DFT results

We ran PET-MAD, in a cluster expansion on structures that the potential relaxed and DFT didn't on CaCu2Si2 (I4/mmm) (pair: Cu Si) (remark: or higher) and found that its temperature at which the structure becomes fully disordered in a cluster expansion trained on machine-learning potential energies is 4000 K.
When Ni₃Pd₃Ge₂As (P-62m, No. 189) (pair: Ni Pd) is calculated with PET-OMATPES, in a cluster expansion on structures that the potential relaxed and DFT didn't (remark: or higher), the temperature at which the structure becomes fully disordered in a cluster expansion trained on machine-learning potential energies is 4000 K.
We ran PET-MAD, in a cluster expansion on structures that the potential relaxed and DFT didn't on the Ta-W-Ru compound Ta₂W₅Ru (P4/mmm, No. 123) (pair: Ta W) (remark: or higher) and found that its temperature at which the structure becomes fully disordered in a cluster expansion trained on machine-learning potential energies is 4000 K.
We ran PET-MAD, in a cluster expansion on structures that the potential relaxed and DFT didn't on TaRh2B2 (P31) (remark: or higher) and found that its temperature at which the structure becomes fully disordered in a cluster expansion trained on machine-learning potential energies is 4000 K.